Computed values

| Formula | Space group | Case | Method | Remark | Result |
|---|---|---|---|---|---|
| In2AlAs2Sb | Imm2 | - | HSEsol | - | calculated energy band gap 0.7 eV |
| cubic PdK2Cl6 | #225 | (111)-oriented surface, 23.0 Å film | HSE06@PBE | - | calculated lowest direct bandgap 2.443 eV |
| Sc2GaBi3 | P-6m2 | neutral Bi vacancy (6-fold site), 24-atom cell, from the pure elements | PET-MAD-S 1.6 (machine-learned potential) | - | energy of formation 3.1 eV |
| W2MoN3 | P-6m2 | neutral N vacancy (next to 3 Mo and 3 W), 24-atom cell, from the pure elements | DFT (PBE) | doubtful: it includes the strain energy of another functional's geometry | energy of formation 0.5 eV |
| tetragonal Fe2CsAs2 | #139 | (101)-oriented surface, 3.6 Å film | DFT (PBEsol) | - | surface energy 0.9 J/m^2 |
| rhombohedral NiCoSi4 | #166 | (10-10)-oriented surface, 6.5 Å film | DFT (PBE) | - | near-Fermi-level density of states (DOS, window half-width ≈ 0.2 eV) 0.515 states/eV per atom |
| VW2CN2 | Amm2 | - | PET-OMat-S (machine-learned potential) | - | bulk modulus B 349 GPa |
| hexagonal Nb2TaV3C6 | #174 | - | DFT-LDA | - | near-Fermi-level density of states (DOS, window half-width ≈ 0.4 eV) 0.529 states/eV per atom |